DFT results

Within r2SCAN+rVV10, NaSbF4 (sodium tetrafluoroantimonate(III)) (P21/c) is found to have an energy of formation of -2.7 eV/atom. Hf36CuSn18P17 (P-3m1) was studied in GGA-PBEsol, where its energy of formation equals -0.8 eV/atom. Within r2SCAN+rVV10, NaBiF6 (sodium hexafluorobismuthate) (R-3) is found to have an energy of formation of -2.4 eV/atom. La3Ni2Cu3 (Cmcm) was studied in BEEF-vdW, where its energy of formation equals -0.3 eV/atom. Within r2SCAN meta-GGA, Sc8Ti9InB36 (R-3m) is found to have an energy of formation of -0.9 eV/atom. wolframite-type magnesium molybdate (P2/c) was studied in r2SCAN meta-GGA, where its energy of formation equals -2.5 eV/atom. When MgMoO4 (C2/m) is measured, the formation enthalpy is -329.9 kcal/mol (298 K). Within HSE06 hybrid DFT, Sr8Ga8O19 (Cm) is found to have an energy of formation of -2.3 eV/atom. RbSbTe2 (R-3m) was studied in r2SCAN+rVV10, where its energy of formation equals -0.6 eV/atom.